{"formula": "Heusler MnFe2Si", "xc": "WC", "magnetic moment [μB per atom]": 0.75, "experiment": "saturation moment per atom = 0.44 μB (L2_1)"}